First-principles data

When L21 Zr2TiAl is calculated with DFT (r2SCAN), the 1D u_rms(Zr) at 298 K is 0.082 Å, the 1D u_rms(Ti) at 298 K is 0.096 Å and the 1D u_rms(Al) at 298 K is 0.096 Å.
We ran hybrid DFT (HSE06) on Sr2NbWN5 (Cmc2_1, No. 36) and found that its electronic part of the relative permittivity (ε_el) is 5.88, its real part of the refractive index is 2.42, its birefringence is 0.509, its R (below E_g) is 0.173 and its α_el is 20.1 Å³ per formula unit.
We ran PBEsol on HSE06 bands with spin–orbit coupling on n-type conduction in chalcopyrite CuBSe2 and found that its drift mobility at room temperature is 750 cm2/V·s, its density-of-states-weighted mobility at room temperature is 200 cm2/V·s, its diffusivity D (T = 300 K) is 19 cm²/s, its momentum relaxation time at room temperature is 180 fs, its percentage of resistivity due to acoustic-phonon scattering, rounded to the nearest 5 percent is 25 and its conductivity effective mass at room temperature is 0.41 m₀.
When Sn2SeS (Pmn21) is calculated with HSE06 with spin–orbit coupling, the undoped Seebeck coefficient at 600 K in the density-of-states scattering model is -659 uV/K and the undoped Seebeck coefficient at 900 K in the density-of-states scattering model is -413 uV/K.
When LuY7O12 (I212121) is calculated with DFT (r2SCAN) (remark: signs depend on the cell's orientation), the piezoelectric stress coefficient e14 is 0.00 C m⁻², the piezoelectric stress coefficient e25 is 0.01 C m⁻² and the piezoelectric stress coefficient e36 is 0.02 C m⁻².
When Cs2SnGe3O9 (P6_3/m, No. 176) (temperature: 600 K) is calculated with DFT (r2SCAN), the lattice thermal conductivity along the a axis within a single 100 nm grain is 0.93 W m-1 K-1, the lattice thermal conductivity κ_L of an individual 100 nm crystallite along the b axis is 0.93 W m-1 K-1 and the lattice thermal conductivity κ_L of an individual 100 nm crystallite along the c axis is 1.3 W m-1 K-1.
We ran DFT (r2SCAN) on Sc2GeO5 (C2/c, No. 15) and found that its 1D u_rms(Sc) at 0 K is 0.040 Å, its 1D u_rms(Ge) at 0 K is 0.034 Å and its 1D u_rms(O) at 0 K is 0.055 Å.
When holes in BaCaAg2P2 (P-3m1) is calculated with HSE06 with spin–orbit coupling, the max. power factor/τ (T = 300 K) is 5.1 ×10¹⁰ W/(m K² s), the max. power factor/τ (T = 600 K) is 14 ×10¹⁰ W/(m K² s) and the max. power factor/τ (T = 900 K) is 25 ×10¹⁰ W/(m K² s).
When Nd4MnOSe6 (P63mc) is calculated with r2SCAN and PBEsol+U (remark: signs depend on the cell's orientation), the piezoelectric modulus d15 is -17.3 pC/N, the piezoelectric modulus d31 is -0.2 pC/N and the piezoelectric modulus d33 is -2.2 pC/N.
When GdMoO4F (P2_1/c, No. 14) (temperature: 600 K) is calculated with DFT (r2SCAN), the phonon frequency below which 50% of the heat is carried is 45 cm-1 and the phonon frequency below which 90% of the heat is carried is 766 cm-1.
We ran DFT (r2SCAN) on LaH3 (lanthanum trihydride) (Fm-3m, No. 225) (remark: has imaginary modes; without LO-TO splitting) and found that its highest optical phonon frequency at Γ is 964 cm-1.
We ran DFT (r2SCAN) on LaPt2Zn2 (I4/mmm, No. 139) and found that its electrical resistivity along the a axis at room temperature is 19 uOhm cm and its ρ (I ∥ c) at room temperature is 23 uOhm cm.